DFT results

rearranged form of amorphous Si3N4 with F and NH, after replacing 5.2 N per nm² by 3 F each, reaction N(surface) + 3 HF(g) → 3 F(surface) + NH3(g), 1.16 nm² cell by rev-vdW-DF2//r2SCAN+rVV10 (remark: not checked against measurements; a rebuilt layer, which a real surface needn't reach; its edge-sharing tetrahedra may be unusually reactive; one patch of a glass that a learned potential made) => avg. reaction energy, zero to current coverage -3.08 eV, mean energy change of the reaction on going from 3.4 nm⁻² to this coverage -2.14 eV
a shorted capacitor of polar (Pca21) Hf0.5Zr0.5O2 (001) between W(110) electrodes, 8 cation planes thick, ordered alloy, bcc W strained to fit the film, abrupt single-domain model, polarization counted from cubic fluorite, with 1/2 O removed and 1/2 F added for each outermost cation at its top interface, polarized away from the top interface by r2SCAN+rVV10 (remark: the same calculation in HSE06 missed its lab check) => Schottky barrier for electrons ΦBn (P away from the contact) 1.40 eV, electron barrier Φe at the interface with positive bound polarization charge 1.89 eV, EF − EV at the interface that the polarisation points away from 3.22 eV, hole injection barrier at the electrode to which the polarization points 2.72 eV
InGaZnO4 (amorphous, low density, 5.24 g/cm³), O atom (bonded to 2 In and 1 Ga; to 2 In, 1 Ga and 1 Zn without the defect; 3.73 Å from the defect) at interstitial H (charge +1; as a hydroxyl; nearest metals In at 2.8 Å, Zn at 2.9 Å, In at 3.0 Å, Zn at 3.0 Å and In at 3.1 Å) by LAK on r2SCAN geometries (remark: such values missed their lab check; a learned potential made the glass; includes a lasting rearrangement of the glass) => C_Q (e²qQ/h) of ¹⁷O 4.84 MHz
polar orthorhombic (Pca21) Hf0.5Zr0.5O2 with Y on 3.12% of the cation sites, Sc on 3.12% of the cation sites and compensating vacancies on 1.56% of the O sites, stress-free, one quasi-random Hf15Zr15YScO63 cell, uniform polarization reversal through the tetragonal structure by r²SCAN (remark: not checked against measurements) => ferroelectric switching barrier 47.9 meV per formula unit, end-point energy difference of the switching path (final minus initial) at fixed dopant arrangement 10.2 meV per formula unit, Ps = ΔP/2 along the c axis 48.0 μC/cm²
Cu at the fcc Ir Σ5 (210)[001] symmetric tilt GB, one solute atom per 0.83 nm² by r²SCAN (remark: this method missed its lab check) => E_seg,min (from a bulk Ir substitutional site, negative if bound) -0.21 eV
polar orthorhombic (Pca21) ZrO2 with Mg on 3.12% of the cation sites and compensating vacancies on 1.56% of the O sites, stress-free, one quasi-random Zr31MgO63 cell, single domain, axis 1 the long one and 3 along the polarization as counted from fluorite by LDA (remark: not checked against measurements) => piezoelectric strain constant d33 -3.1 pm/V, piezoelectric strain constant d31 -0.2 pm/V, piezoelectric strain constant d32 -3.2 pm/V, piezoelectric strain constant d15 -1.9 pm/V, piezoelectric strain constant d24 9.7 pm/V, d33,f with in-plane substrate clamping, along c -4.30 pm/V
polar o-Hf0.5Zr0.5O2 with 12.5% of the cations replaced by Yb and 3.12% of the O sites left vacant as compensation, stress-free, one quasi-random Hf14Zr14Yb4O62 cell by r2SCAN+rVV10 => Q_Bader(Yb), mean 2.22 e, Q_Bader(Hf), mean 2.72 e, Q_Bader(Zr), mean 2.68 e, Q_Bader(O), mean -1.36 e
2H-WS2 (P63/mmc), Al on W's site by DD-RSH-CAM => nearest-neighbour Al–S distance, charge state 0 2.40 angstrom, displacement of Al from the lattice site in charge state 0 0.04 angstrom, nearest-neighbour Al–S distance, charge state -1 2.39 angstrom, displacement of Al from the lattice site in charge state -1 0.02 angstrom, nearest-neighbour Al–S distance, charge state -2 2.37 angstrom, displacement of Al from the lattice site in charge state -2 0.02 angstrom
low-density amorphous SiO2, one Ar atom, at one cell's lowest site, centred 3.45 Å from the nearest atom of the undisturbed glass, closest contact Ar to O 3.46 Å, at rest by r2SCAN+rVV10 (remark: the glass is a bond-switching model) => highest harmonic frequency from the guest-only partial Hessian 40 cm⁻¹, 2nd highest harmonic vibrational wavenumber of the guest in the rigid glass 20 cm⁻¹
substitutional Se on the Te site in freestanding 2H-MoTe2 monolayer by r2SCAN+rVV10 (remark: a lower bound, as the guest's own compounds aren't counted; not checked against measurements) => zero-charge defect formation energy, molybdenum-rich growth conditions, solid Se as reference phase -0.96 eV, zero-charge defect formation energy, tellurium-rich growth conditions, solid Se as reference phase -0.63 eV
amorphous HfO2 with 6.7 OH/nm², reaction [C2H5S]* + Hf(NMe2)4 → NMe2* + [C2H5S]Hf(NMe2)3 (Hf(NMe2)4 = tetrakis(dimethylamido)hafnium) at a full inhibitor layer of ethanethiol (bound by EtSH + OH* → C2H5S* + H2O; 3.3 per nm²), less one molecule per cell,, 1.19 nm² cell by r2SCAN+rVV10 (remark: an unconfirmed saddle; one patch of a glass that a learned potential made) => qB(reacting S, TS) from Bader charge analysis -0.68 e, qB(reacting N, TS) from Bader charge analysis -1.24 e
GaN, vacancy-mediated Si diffusion on the Ga sublattice, path: the lowest for long-range travel within one plane, charge -2 by HSE (remark: a rival form or path lies close; not checked against measurements) => activation volume for migration (positive when the barrier increases with pressure) -4.8 Å^3, biaxial strain sensitivity of the activation energy for migration, (001) plane, tension positive 67 meV/%, minimum strain derivative of the migration barrier over orientations, uniaxial stress along [100] (tensile strain positive) -28 meV/%, upper limit over orientations of the slope of hopping barrier versus tensile strain, uniaxial loading along [100] 125 meV/%
reaction AsOCl2(g) + e⁻ → AsOCl(g) + Cl⁻(g) by B2GP-PLYP-D3(BJ)//ωB97X-D3(BJ) (remark: not checked against measurements) => Eth (thermochemical, 0 K) -2.48 eV
Ca-Si codoped zincblende GaN with 8.33% and 8.33% of the cations replaced, respectively, stress-free, one quasi-random Ga40Ca4Si4N48 cell by r2SCAN+rVV10 => Q_Bader(Ga), mean 1.64 e, Q_Bader(Si), mean 3.12 e, Q_Bader(Ca), mean 1.44 e, Q_Bader(N), mean -1.75 e
SiMe3Cl adsorbed on Ru(0001), with a full layer of H in fcc hollows, coverage 0.99 per nm², intact by r2SCAN+rVV10 (remark: not checked against measurements) => adsorption energy (negative if bound) -0.43 eV
In–Sb bond scission in InCl2(H2O)-SbH2, a molecular model of InSb, via acidic hydrolysis with H3O⁺ in water, 3 further explicit waters, etchant at 1 mol/L, hydrolysis by PBE0-D3(BJ)/SMD//B3LYP-D4 (remark: this method missed its lab check; the change with temperature is unreliable; the metal has fewer neighbors than in many solids, so may react far more easily than its film; the metal may hold too few waters; ωB97M-V's barriers on metals are below measured ones) => decadic logarithm of the Eyring–Polanyi rate per bond in s⁻¹ at 80 °C with etchant at 1 mol dm⁻³ -3.5, decadic logarithm of the Eyring–Polanyi rate per bond in s⁻¹ at 160 °C with etchant at 1 mol dm⁻³ -2.3
aqueous [Fe(OH)2(H2O)4], octahedral, quintet by B3LYP-D4/C-PCM with 12 explicit outer waters => mean Fe–OH bond distance 2.033 angstrom, average iron–water bond length 2.288 angstrom, average hydrogen-bond number ⟨NHB⟩ (donor: solute, acceptor: outer waters) 9.5, mean count of accepted hydrogen bonds from outer-sphere water 6
gaseous BF3(C2H4) by PBE0-D3(BJ) => dipole moment 0.76 D, energy of the highest-lying occupied molecular orbital -8.39 eV, theoretical ΔE_HOMO-LUMO 8.02 eV, zero-point energy (ZPE) 170.0 kJ mol⁻¹, standard molar entropy at 298 K 374 J/(mol K), harmonic IR peak position of the most intense band 1465 cm⁻¹
amorphous In-Ga oxide (In:Ga = 1:1), O atom (bonded to 2 In and 1 Ga; 2.89 Å from the defect) at an O vacancy holding one H (charge +1; as H on metal; the missing O was bonded to 2 In and 1 Ga; nearest metals Ga at 1.7 Å, In at 2.1 Å, In at 2.8 Å, Ga at 3.1 Å and Ga at 3.2 Å) by r²SCAN (remark: not checked against measurements; a learned potential made the glass; without the cell's charged background, about 0.2 eV higher per unit of positive charge; with the core hole its sign may differ) => initial-state ΔBE(O 1s) vs. the O mean in the defect-free film -0.08 eV, initial-state ΔBE(O 1s) vs. the same atom without the defect 0.16 eV
bare (111) face of copper, reaction MoOF4 → MoOF3* + F*, 0.88 nm² cell by rev-vdW-DF2//r2SCAN+rVV10 (remark: r2SCAN+rVV10 missed its lab check on barriers; the saddle may be that of another motion) => ETS − EIS, with the adsorbed state as initial state (IS) 0.74 eV, TS energy relative to separated reactants 0.22 eV
bond scission of adsorbed CH3C(O)2CHC(C)O that gives CH3C(O)2CC(C)O* and H* on molybdenum (110) by optB88-vdW//rev-vdW-DF2 (remark: the same calculation in rev-vdW-DF2 missed its lab check) => forward barrier Ea,fwd, referenced to the adsorbed reactant 1.41 eV
SrNi2P2 (I4/mmm), r2SCAN structure by LAK => ρλ along the a axis at constant λ 8.30 ×10⁻¹⁶ Ω m², (ρ₀λ)_c, constant mean free path 26.9 ×10⁻¹⁶ Ω m², resistivity × mean free path (constant MFP, based on direction-averaged conductivity) 10.8 ×10⁻¹⁶ Ω m²
ordered Hf0.5Zr0.5O2 (Cmmm), B at the Hf position (B(Hf)), with chemical potentials relative to the elements of 0 eV for B and 0 eV for Hf by r2SCAN with HSE06 band edges (remark: not checked against measurements) => formation energy at the VBM for charge state +3 5.39 eV, formation energy at the VBM for charge state +2 6.24 eV, formation energy at the VBM for charge state -1 8.96 eV, formation energy (EF = Eg/2) 6.31 eV
hydroxylated monoclinic ZrO2(-111), with 4.5 bridging OH per nm², reaction O-[C6H11]* + Ru(EtCp)2 → O-Ru(EtCp)* + [C6H11]EtCp* (Ru(EtCp)2 = bis(ethylcyclopentadienyl)ruthenium) at a full inhibitor layer of 3-hexyne (bound by hexyne + H* → C6H11*; 3.0 per nm²), 1.33 nm² cell by r2SCAN+rVV10 (remark: not checked against measurements; from a constrained structure, not a true saddle) => TS energy relative to separated reactants 7.50 eV, ETS − EIS, with the adsorbed state as initial state (IS) 8.18 eV
gaseous RhH(chd)⁻, doublet, anion of: (1,3-cyclohexadiene)hydridorhodium by ωB97X-D3(BJ) => rhodium–hydrogen distance (centre to ligand) 1.682 angstrom, minimum center–ligand bond length r(Rh–C) 2.150 angstrom, longest center-to-ligand Rh–C distance 2.156 angstrom, H-Rh-chd angle 146 degrees
elementary step cyclo[C(CH2CH3)CH2CH2CH2CH]* → cyclo[C(CH2CH3)CH2CH2CHCH]* + H* on the Rh(211) surface by r2SCAN+rVV10//rev-vdW-DF2 (remark: not checked against measurements; the slab's lower magnetic state isn't used) => ΔE of reaction with adsorbates at infinite separation -0.42 eV
MoSi2 (I4/mmm), off-center H_Si by RPBE + defect scattering theory (remark: not checked against measurements; only the initial slope, as a whole at.% may add far less; may not be converged with the cell's size) => isotropic average of the dilute-limit defect resistivity per at.% 134 μΩ cm per at.%
AlSb (F-43m), Shockley partial with its Burgers vector at 90° to the dislocation line, Burgers vector 1/6⟨112⟩, line along ⟨110⟩, glide plane (111), core structure: glide set, with the double-period reconstruction, dipole array with cores 21 Å apart by dielectric-dependent r2SCAN hybrid on r2SCAN geometries (remark: the same calculation in HSE06 missed its lab check) => highest occupied level relative to the bulk VBM, over both cores (bulk band gap 1.92 eV) 0.33 eV, energy of the lowest empty state with respect to the top of the bulk valence band, taken over both cores, at a bulk energy gap of 1.92 eV 1.22 eV
fcc Cu(100) surface covered by a thin SiO2 layer quenched from the melt, layer of 38 atoms per nm², mean of 2 samples, 102 Å² surface cell by PBEsol + Boltzmann transport (remark: the same calculation in r2SCAN missed its lab check; a learned potential made the layer) => diffusivity of surface scattering, 1 - p (0 if perfectly specular) 0.504, dρ/d(1/t) per surface in the thick-film limit 5.79 μΩ cm nm
gaseous Ge(O)H2, name: dihydridooxogermanium by PBE0-D3(BJ)//ωB97X-D3(BJ) (remark: not checked against measurements) => VEA 0.58 eV, EA_ad 1.15 eV, vertical detachment energy of the anion 1.96 eV
monolayer MoS2, after adsorbing 0.7 O per nm², 1.40 nm² cell by r2SCAN+rVV10 (remark: from a provisional projection) => ⟨ICOHP⟩ of intact S–Mo back bonds, before modification, surface S sites taking up 1 added O -3.46 eV, back-bond strength as mean ICOHP after modification, intact S–Mo bonds of surface S bonded to 1 added O -3.53 eV
boron-doped 4H-SiC (P6_3mc) containing 1.0×10²¹ cm⁻³ of substitutional B_Si (2.08% of that sublattice), periodic array of neutral dopants, site beside 4 C (hexagonal), at the undoped r2SCAN lattice, site symmetry 3m, no spin-orbit coupling by r²SCAN (remark: not checked against measurements; another form is close in energy, and other methods may prefer it) => number of delocalised holes introduced per dopant 1